HfSnSiGeO8 (Cm) by r2SCAN meta-GGA (remark: doubtful: it includes the strain energy of another functional's geometry) -> enthalpy of mixing ΔH_mix from the Cm end members HfSnGe2O8 and HfSnSi2O8 4.020 meV per atom